First-principles data

Within DFT-HSE06, Li3Nb2BiO9 in P-3m1 is found to have a formation energy of -2.0 eV per atom.
Within PET-OMat-S+D3(BJ) (machine-learned potential), rutile SnO2 in No. 136 ((100) plane strained biaxially by +1.5%) is found to have an energy difference ΔE with respect to the unstrained lattice of 3.975 meV/atom and a mean biaxial stress (tension positive) of 3.581 GPa.